When interstitial O in HfO2 (Pca21) (net spin 1 μB at charge +1 and 0 μB at charge 0) is calculated with DD-r2SCAN (remark: one charge is never the lowest (negative U)), the (+/0) level relative to the valence band maximum is 1.14 eV and the (+/0) level's depth below the conduction band minimum is 5.74 eV.

We ran transition-state theory on PBEsol with r2SCAN+rVV10's prefactor on a single Au adatom at a close-packed step of Pt(100) (remark: the same calculation in r2SCAN+rVV10 missed its lab check on barriers) and found that its hop frequency per pathway for crossing the descending step at 25 °C is 2.9 s⁻¹, its hop frequency per pathway for crossing the descending step at 100 °C is 700 s⁻¹, its hop frequency per pathway for crossing the descending step at 250 °C is 360000 s⁻¹ and its hop frequency per pathway for crossing the descending step at 400 °C is 1.1e+07 s⁻¹.

When an O atom (bonded to 1 In, 1 Ga and 2 Zn; 2.48 Å from the defect) at an O vacancy holding one H (charge +1; as H on metal; the missing O was bonded to 1 Ga and 3 Zn; nearest metals Zn at 2.0 Å, Zn at 2.2 Å, Ga at 2.3 Å, Zn at 2.7 Å and Zn at 3.3 Å) in amorphous phase of In-Ga-Zn-O with 2:1:2 cation stoichiometry is calculated with r2SCAN (remark: such values missed their lab check; a learned potential made the glass), the ¹⁷O QCC (C_Q) is 3.21 MHz and the EFG asymmetry parameter η is 0.78.

When the aqueous cleavage of the Sn-O bond of Sn(CH3)(OH)2-OSn(OH)2CH3 (a cluster model of a tin-oxo resist) by water (3 further explicit waters, in pure water, hydrolysis) is calculated with ωB97M-V/SMD//B3LYP-D4 (remark: this method missed its lab check; the metal has fewer neighbors than in many solids, so may react far more easily than its film; the metal may hold too few waters; ωB97M-V's barriers on metals are below measured ones; forms with a further bridge, which can be much lower, were left out), the electronic part (gas phase) of the Gibbs activation barrier at 25 °C is 33.4 kJ/mol, the ΔΔG‡_solv (continuum model, 25 °C) is -12.7 kJ/mol, the ZPE part of the Gibbs barrier (25 °C) is -2.9 kJ/mol, the thermal contribution to the activation enthalpy (excluding zero-point energy) at 25 °C is -2.3 kJ/mol and the -TΔS term in the Gibbs free energy barrier at 25 °C is 4.2 kJ/mol.

We ran HSE06 on r2SCAN geometries on a Ga atom (neighbours O at 1.85, 1.85, 2.03 and 2.13 Å; H at 1.64 Å; nearest metal In at 3.03 Å; 1.64 Å from the defect) at an O vacancy holding one H (charge +1; as H on metal; the missing O was bonded to 3 In and 1 Ga; nearest metals Ga at 1.8 Å, In at 2.2 Å, In at 2.5 Å, In at 2.8 Å and In at 3.6 Å) in amorphous phase of In-Ga-Zn-O with 10:1:1 cation stoichiometry (remark: such values missed their lab check; a learned potential made the glass; the structure isn't a minimum in HSE06) and found that its ⁷¹Ga NMR quadrupolar coupling parameter C_Q is 17.5 MHz and its EFG asymmetry parameter η is 0.49.

We ran r2SCAN on interstitial Fe in θ-Al2O3 (C2/m) (in the lowest form on its migration path) (remark: a rival form or path lies close; not checked against measurements) and found that its relaxation volume at charge +3, Fermi level at the top of the valence band is 16.4 Å³ and its relaxation volume in charge state +3 with the Fermi level at the conduction band minimum is 38.0 Å³.

We ran ωB97M-V/SMD//B3LYP-D4 on the reaction Zr(OH)3-OZr(OH)3 + HO2⁻ (aq, Zr-O cleavage, anion O-O bond kept, ZrO2 cluster model) (plus 3 explicit H2O, etchant conc. 1 M, route beginning with attachment of the incoming group to the metal) (remark: this method missed its lab check; the metal has fewer neighbors than in many solids, so may react far more easily than its film; the metal may hold too few waters; ωB97M-V's barriers on metals are below measured ones; forms with a further bridge, which can be much lower, were left out) and found that its electronic part (gas phase) of the Gibbs activation barrier at 25 °C is 27.4 kJ/mol, its ΔΔG‡_solv (continuum model, 25 °C) is 15.6 kJ/mol, its ZPE part of the Gibbs barrier (25 °C) is -0.9 kJ/mol and its thermal contribution to the activation enthalpy (excluding zero-point energy) at 25 °C is -3.4 kJ/mol.

We ran r2SCAN ΔSCF on r2SCAN+rVV10 geometries on an N atom (in a molecule with no bond to the surface; bonded to B and 2 C; accepting an H bond from O; one of 3 alike) of intact adsorbed B(NMe2)3 on α-cristobalite SiO2(101) with 4.9 single silanols per nm² (coverage 0.61 per nm²) (remark: its lab check passed, but had no case like this) and found that its binding energy E_b of the nitrogen 1s level with respect to the vacuum level of the surface without adsorbates (calibrated to one measured line) is 404.50 eV.

We ran r2SCAN-D4/SMD//B3LYP-D4 on OH⁻-mediated Sn–O bond scission in the SnO2 model cluster Sn(OH)3-OSn(OH)3 in water (3 additional explicit water molecules, 1 M etchant, hydrolysis) (remark: this method missed its lab check; includes the metal's uptake of water; the metal may hold too few waters; forms with a further bridge, which can be much lower, were left out) and found that its Gibbs free energy of the reactant complex relative to the separated reactants at 25 °C is -160.9 kJ/mol, its ΔG‡ (Sn–O cleavage, 25 °C, vs. separated reactants) is -115.5 kJ/mol and its relative free energy of the product complex (PC) at 25 °C, with the sum of the isolated reactants set to zero is -117.1 kJ/mol.

We ran rev-vdW-DF2 on an ordered monolayer of the amine C4H11N (R-NH2 → RNH2*, R = butyl) on pristine Ta(110) (3.72 molecules/nm², 2 per cell) and found that its tail gauche bond count is 0 per cell, its mean number of adsorbate–substrate bonds is 1 per molecule and its average N–Ta bond length (molecule–surface) is 2.33 Å.

When a top Hf atom (originally bonded to 6 F; already out on the surface, 6.3 Å from its lattice site) carrying 3 dmae (the surface has 3 F fewer; dmae = 2-dimethylaminoethoxide) on fluorinated monoclinic HfO2(-111), with 18.3 F per nm² (in a rebuilt form of the surface, 1.31 nm² cell) is calculated with r2SCAN+rVV10 (remark: crowded by its periodic images; the surface has many rebuilt forms, and lower ones may exist; the surface is metastable, as it has a lower form), the Bader charge q of the hafnium atom is 2.70 e, the combined Bader charge of the ligands is -1.64 e, the outward movement of the Hf atom is 0.02 Å, the smallest bond length linking the hafnium atom to the surface is 2.11 Å and the N_b(Hf–surface), remaining is 2.

We ran PBEsol on r2SCAN geometries on zinc substituting for aluminum (Zn_{Al}) in Ni2Al3 (P-3m1) (most stable of the symmetry-inequivalent sites) (remark: not checked against measurements) and found that its heat of solution of zinc (references: bulk Zn and bulk Al) is 0.78 eV.

We ran r2SCAN on manganese in an interstitial position (Mn_{i}) in luzonite-type Ga3AlAs4 (ordered phase of the alloy) and found that its d_min(Mn–As), q = +2 is 2.51 Å, its d_min(Mn–As), q = +1 is 2.44 Å and its d_min(Mn–As), q = 0 is 2.45 Å.

We ran HSE06 on oxygen vacancy near the a-La2O3/a-HfO2 interface (4.3 Å from interface 1 in a-HfO2, coordinated by 3 Hf) (remark: one site in one model) and found that its spin-only total magnetic moment of the supercell, charge state 0 is 0.00 μ_B and its shortest distance between Hf atoms on opposite sides of the vacancy, charge state 0 is 3.44 Å.

We ran ωB97M-V/C-PCM//B3LYP-D4 on neutral Sc–O bond hydrolysis in ScCl2(H2O)–OSc(OH)2(H2O) (Sc2O3 cluster model) in water (neat H₂O, hydrolytic route, 3 added explicit H₂O) (remark: this method missed its lab check; the change with temperature is unreliable; the metal has fewer neighbors than in many solids, so may react far more easily than its film; the metal may hold too few waters; ωB97M-V's barriers on metals are below measured ones; forms with a further bridge, which can be much lower, were left out) and found that its decadic logarithm of the Eyring–Polanyi rate per bond in s⁻¹ at 80 °C in neat water is 3.0 and its decadic logarithm of the Eyring–Polanyi rate per bond in s⁻¹ at 160 °C in neat water is 4.5.

When the band of the antisymmetric C-H stretch of CH2 bonded to two C (mixed with the antisymmetric C-H stretch of CH3 bonded to C; one mode per cell) at the reacting site after the step N-H* + Si(nPr)(OMe)3 → N-Si(nPr)(OMe)2* + MeOH on β-Si3N4(0001) with 6.0 NH2 and 6.0 NH per nm² (1.5 nm² cell) is calculated with rev-vdW-DF2 (remark: not checked against measurements; the product may have lower forms), the I_IR per cell (E ⊥ surface) is 0.7 km/mol.

When the reaction CH3* + H* → CH4(g) (recombinative desorption) at two neighbouring top atoms (In-CH3 and In-H) on otherwise H-terminated InN(0001) (fractional H surface coverage 0.75, slab supercell with 1.30 nm² surface area per side) is calculated with HSE06-D3(BJ)//r2SCAN+rVV10 (remark: r2SCAN+rVV10 missed its lab check on barriers), the forward activation energy is 1.93 eV.

When the band of the symmetric Mo-C stretch of CH3 bonded to three Mo (one mode per cell) at the reacting site after the step NMe2* → NMe* + CH3* (earlier: NMe2 is adsorbed alone) on bare Mo(110) surface (A_cell = 1.1 nm²) is calculated with PBEsol (remark: the product may have lower forms), the mean length of the bonds involved in the stretch is 2.311 Å.

When osmium substituting for titanium (Os_{Ti}) in rutile titanium(IV) oxide (P4_2/mnm) (spin-polarized, total moment 3 μB at charge state +1 and 2 μB at charge state 0) is calculated with DD-r2SCAN (remark: the carrier changes its orbital on the way; depends on the cell's size; from an extrapolated curve; such barriers missed their lab check, and real ones can be far lower), the classical thermal barrier for electron capture from the 1D configuration-coordinate model, starting charge state +1 is 0.02 eV.

We ran HISS on an As vacancy near the interface of In0.5Al0.5As strained in-plane to the In0.5Ga0.5As(001) lattice (depth in In0.5Ga0.5As = 9.5 Å relative to interface 2, first-shell neighbours 2×Ga, 2×In) (remark: one site in one model; shallow levels aren't counted) and found that its stable charge state q for E_F anywhere in the In0.5Ga0.5As band gap is 1 e.

When one Kr atom on free-standing monolayer 1H-MoS2 with a hole of one ring (three Mo and three S columns) is calculated with rev-vdW-DF2 on r2SCAN+rVV10 geometries (remark: r2SCAN+rVV10 missed its lab check on the few such cases measured; the empty sheet may be in a higher spin state), the physisorption energy (negative if bound) is -0.350 eV.

When SiH4* → SiH3* + H* on I-precovered, Si-terminated TaSi2(10-12) (6.5 I/nm²) (lateral cell area: 1.53 nm²) is calculated with harmonic transition-state theory on rev-vdW-DF2 (remark: this method missed its lab check on clean surfaces' barriers; the barrier may be far too high, as the path may not begin at the reactant's lowest pose; the surface itself rearranges; the layer rearranges into a higher form than its reference, and a lower one may exist; the search may have missed a lower arrangement of the layer; getting through the layer probably has a higher barrier), the log10 of the reactive sticking probability at 300 °C, assuming no blocking by the layer is -10.4.

We ran B2GP-PLYP-D3(BJ)//ωB97X-D3(BJ) on gaseous Se(OiPr)2 (name: diisopropoxoselenium) (remark: not checked against measurements) and found that its first vertical ionization energy is 8.28 eV, its IP_ad is 7.74 eV, its adiabatic electron affinity (AEA) is 0.84 eV and its first VDE of the corresponding monoanion is 2.85 eV.

We ran BEEF-vdW on rescaled rev-vdW-DF2 geometries on Pd substituting for one Cu atom at a depth of 3.5 Å in Al-terminated θ-CuAl2(001) (remark: the same calculation in rev-vdW-DF2 missed its lab check on pure metals) and found that its Pd_Cu defect formation energy with chemical potentials from solid Pd and solid Cu is -1.12 eV.